First-principles data

Crystal, Symmetry, System, Method, Remark, Result
ZrHf4S8Te2, -, 2D form, WC, -, electron affinity 5.11 eV
tetragonal Cu2SrAsSb, No. 129, "(100)-oriented surface, slab thickness = 4.4 Å", r2SCAN+SOC, doubtful: it includes the strain energy of another functional's geometry, surface energy 0.65 J/m²
monoclinic Y6SiTe3Se2, No. 12, -, PET-MAD-S 1.6 (machine-learned potential), -, volume 26.9 Å³ per atom
monoclinic Zr6C3O2, No. 12, -, r2SCAN, -, density of states within about 0.4 eV of the Fermi level 0.293 states/eV per atom
orthorhombic Pd3PtMg2, No. 65, "neutral platinum-on-magnesium antisite defect, 36-atom simulation cell", HISS, -, density of states within about 0.4 eV of the Fermi level 0.305 states/eV per atom
rhombohedral Al5P2As2Sb, No. 160, "(11-20)-oriented surface, slab thickness = 4.0 Å", HSE12, -, calculated smallest direct gap 2.877 eV
rhombohedral NiHfSi, No. 166, "(10-11)-oriented surface, slab thickness = 7.0 Å", r2SCAN, -, calculated band gap 0.00 eV
triclinic GaSnCsF6, No. 1, -, HSE06, -, calculated widest gap near the Fermi level 5.562 eV; calculated gap between filled and empty levels 5.562 eV
MgS, P42/mnm, "P substituting for S, 1 in 16", LMBJ, -, net spin moment of the cell 1 μB; largest spin moment on one atom 0.349 μB
CoSn4, I41/acd, -, r2SCAN, -, formation energy 0.07 eV per atom
tetragonal Al4CuRh5, No. 123, -, SevenNet-l3i5 (machine-learned potential), -, bulk modulus 199 GPa
tetragonal americium oxychloride, No. 129, "neutral oxygen vacancy, 24-atom simulation cell", r2SCAN, doubtful, density of states within about 0.4 eV of the Fermi level 0.864 states/eV per atom; spin polarisation near the Fermi level 100 %
trigonal TiW2SiC4, No. 156, "(11-20)-oriented surface, slab thickness = 8.0 Å", PET-MAD-S 1.6 (machine-learned potential), -, surface energy 2.13 J/m²
rhombohedral Co2Fe2Mn3, No. 160, -, MEAM (force field), -, elastic constant C44 44.79 GPa; Poisson's ratio (Hill average) 0.355; longitudinal speed of sound in a polycrystal 5.496 km/s; transverse speed of sound in a polycrystal 2.607 km/s; elastic Debye temperature 384.2 K
Zn2SnSi2O8, C2/m, "neutral Sn-on-Zn antisite, 26-atom cell", HSE06, -, calculated widest gap near the Fermi level 1.865 eV; calculated gap between filled and empty levels 1.865 eV
tetragonal Ag2La5Sb, No. 140, "substitutional lithium on the silver site, 1 out of 8", PBEsol, -, substitution energy 0.79 eV
Sn2HgS3, I4/mmm, "(100) surface, 7.9 Å film", HSE03+SOC, -, calculated smallest direct gap 1.743 eV
triclinic LiRbH2BrCl3, No. 1, -, PET-MAD-S 1.6 (machine-learned potential), -, volume 24.3 Å³ per atom
tetragonal PdTiMg, No. 129, "neutral titanium vacancy, 54-atom simulation cell", r2SCAN, -, mean outward shift of the defect site's first shell of neighbours -0.034 Å; largest shift of a host atom 0.126 Å
tetragonal Ni4Pd3Co, No. 139, "(100)-oriented surface, slab thickness = 7.4 Å", PBEsol, -, net magnetic moment 0.74 μB per atom
triclinic V3Ti2ZrC6, No. 2, "neutral titanium vacancy, pure-element reservoirs, 24-atom supercell", PBEsol, -, formation energy 7.13 eV
CoNiAl3, Imm2, "(010) surface, 3.6 Å film", PBEsol, -, net magnetic moment 0.24 μB per atom
RuRh4Al5, P4/mmm, "(101) surface, 11.7 Å film", optPBE-vdW, doubtful: it includes the strain energy of another functional's geometry, surface energy 2.71 J/m²
C15 V2Ta, No. 227, "substitutional scandium on the tantalum site, 25% Sc-doped", HSE06, -, density of states within about 0.4 eV of the Fermi level 0.994 states/eV per atom